Simulation summary

GeSc2SeTe3 in Imm2, (100) facet, slab thickness = 8.6 Å / r2SCAN meta-GGA / ionization potential: 4.65 eV
MgZn2SeTe2 in Imm2, (010) surface, 4.3 Å film / DFT (PBE) / ionization potential: 5.42 eV
Nowotny–Juza LiNZn, (110) facet, slab thickness = 10.3 Å / DFT (PBEsol) / ionization potential: 3.74 eV
PdPtSe4 in P21/c, (010) facet, slab thickness = 11.8 Å / DFT (PBEsol) / ionization potential: 4.57 eV
AlN in F-43m, (110) facet, slab thickness = 14.0 Å / PBE0@PBE / ionization potential: 6.97 eV; vs observed: AlN (P63mc): ionisation energy 9.5 eV (air-exposed epitaxial film, unchanged after sputter and anneal, synchrotron ARUPS)
2H-S2Sn in P-3m1, two-dimensional crystal, number of layers: 4 / PBE+D3(BJ) / ionization potential: 6.62 eV; vs observed: S2Sn (P-3m1): ionisation energy 6.44 eV (single crystal, 300 K, slight surface contamination, possible band bending, XPS)
CdZnSe2 in P3m1, (11-20) surface, 6.2 Å film / HSE06@PBE / ionization potential: 6.46 eV
LuRbSe2 in R-3m, (11-20) facet, slab thickness = 8.3 Å / PBE+D3(BJ) (remark: doubtful: the cell isn't fully relaxed) / ionization potential: 4.36 eV
layered alpha-AlLiO2, (11-20) facet, slab thickness = 4.2 Å / HSE06@PBE / ionization potential: 6.54 eV
β-GaS in P63/mmc, two-dimensional crystal, number of layers: 2 / PBE+D3 / ionization potential: 5.85 eV; vs observed: GaS (P63/mmc): ionisation energy 6.5 eV
O5Ta2 in Cmmm, (010) facet, slab thickness = 13.1 Å / DFT (PBE) / ionization potential: 5.60 eV
BiSbSeTe2 in C2/m, two-dimensional crystal, number of layers: 2 / PBE+D3(BJ) / ionization potential: 4.89 eV
Li3PS4 in I-42m, (100) facet, slab thickness = 8.3 Å / PBE0@PBE / ionization potential: 6.86 eV
chalcopyrite CuGaSe2, (110) facet, slab thickness = 4.0 Å / r2SCAN+D3(BJ) / ionization potential: 5.78 eV
Bi2InSbTe6 in Cm, two-dimensional crystal, 1 monolayer / r2SCAN+D3(BJ) (remark: doubtful) / ionization potential: 5.26 eV
HfZrO4 in I41/a, (110) surface, 7.1 Å film / DFT (PBEsol) / ionization potential: 5.85 eV